[BEEF-vdW on rescaled rev-vdW-DF2 geometries] layer of atomic O on the Ni/Si-terminated NiSi(111) surface, axes b < a < c, 10.4 O atoms/nm² (remark: the same calculation in rev-vdW-DF2 missed its lab check on pure metals; the layer reconstructs the surface, and other reconstructions may be lower): mean adsorption energy per O atom (O taken from gaseous H2O minus H2, negative if exothermic) = -1.17 eV
[r2SCAN+rVV10 on rescaled rev-vdW-DF2 geometries] layer of atomic O on the Si-terminated tetragonal WSi2(112) surface, 4.8 O atoms per nm² (remark: the same calculation in rev-vdW-DF2 missed its lab check on pure metals): mean adsorption energy per O atom (O taken from gaseous H2O minus H2, negative if exothermic) = -1.23 eV
[r2SCAN+rVV10 on rescaled rev-vdW-DF2 geometries] layer of atomic O on the Cu(111) surface, 15.8 O atoms per nm² (remark: the same calculation in rev-vdW-DF2 missed its lab check on pure metals; magnetic, but relaxed without spin; metastable, as a structure with a displaced host atom lies over 1 eV lower): mean adsorption energy per O atom (O taken from gaseous H2O minus H2, negative if exothermic) = 2.29 eV
[rev-vdW-DF2] layer of atomic O on the Si-terminated PtSi(011) surface, axes b < a < c, 10.1 O atoms/nm² (remark: this method missed its lab check on pure metals; metastable, as a structure with a displaced host atom lies over 1 eV lower): mean adsorption energy per O atom (O taken from gaseous H2O minus H2, negative if exothermic) = 0.24 eV
[RPBE on rescaled rev-vdW-DF2 geometries] a layer of atomic O on the Si-terminated Mo3Si(110) surface, 4.4 O atoms/nm² (remark: the same calculation in rev-vdW-DF2 missed its lab check on pure metals): mean adsorption energy per O atom (O taken from gaseous H2O minus H2, negative if exothermic) = -0.43 eV
[RPBE on rescaled rev-vdW-DF2 geometries] layer of atomic O on the Ir(111) surface, 5.2 O atoms per nm² (remark: the same calculation in rev-vdW-DF2 missed its lab check on pure metals): mean adsorption energy per O atom (O taken from gaseous H2O minus H2, negative if exothermic) = 0.93 eV
[r2SCAN+rVV10 on rescaled rev-vdW-DF2 geometries] layer of atomic O on the Rh(100) surface, 10.4 O atoms per nm² (remark: the same calculation in rev-vdW-DF2 missed its lab check on pure metals; the layer reconstructs the surface, and other reconstructions may be lower): mean adsorption energy per O atom (O taken from gaseous H2O minus H2, negative if exothermic) = 0.53 eV
[r2SCAN+rVV10 on rescaled rev-vdW-DF2 geometries] layer of atomic O on the Al/Ni-terminated NiAl(110) surface, 10.0 O atoms per nm² (remark: the same calculation in rev-vdW-DF2 missed its lab check on pure metals): mean adsorption energy per O atom (O taken from gaseous H2O minus H2, negative if exothermic) = -1.16 eV
[RPBE on rescaled rev-vdW-DF2 geometries] layer of atomic O on the Ni-terminated δ-Ni2Si(100) surface, axes b < a < c, 9.6 O atoms/nm² (remark: the same calculation in rev-vdW-DF2 missed its lab check on pure metals; the clean slab may be magnetic; metastable, as a structure with another adatom moved lies lower): mean adsorption energy per O atom (O taken from gaseous H2O minus H2, negative if exothermic) = 0.45 eV
[r2SCAN+rVV10 on rescaled rev-vdW-DF2 geometries] a layer of atomic O on the Al/Rh-terminated RhAl(110) surface, 5.3 O atoms/nm² (remark: the same calculation in rev-vdW-DF2 missed its lab check on pure metals): mean adsorption energy per O atom (O taken from gaseous H2O minus H2, negative if exothermic) = -0.81 eV
[rev-vdW-DF2] layer of atomic O on the Al-terminated θ-CuAl2(001) surface, 9.6 O atoms per nm² (remark: this method missed its lab check on pure metals; the layer reconstructs the surface, and other reconstructions may be lower): mean adsorption energy per O atom (O taken from gaseous H2O minus H2, negative if exothermic) = -2.16 eV
[RPBE on rescaled rev-vdW-DF2 geometries] a layer of atomic O on the Al-terminated Al3Ti(110) surface, 5.7 O atoms/nm² (remark: the same calculation in rev-vdW-DF2 missed its lab check on pure metals; metastable, as a structure with another adatom moved lies lower): mean adsorption energy per O atom (O taken from gaseous H2O minus H2, negative if exothermic) = -1.42 eV